First-principles data

Pb3Ag4CsCl12 [No. 155]
functional: r²SCAN+rVV10
DOS(EF) (with SOC): 0.41 per eV per atom